[r2SCAN+rVV10] clean (110) face of GaAs, reaction NH2N(CH3)2(g) → NH2* + N(CH3)2* (dissociative adsorption; NH2 goes to the As atom and N(CH3)2 to the Ga atom) at two bonded surface atoms (bare Ga and bare As), 1.35 nm² cell: bond distance of the new N-As bond in the product state = 2.02 angstrom, bond distance of the new N-Ga bond in the product state = 1.93 angstrom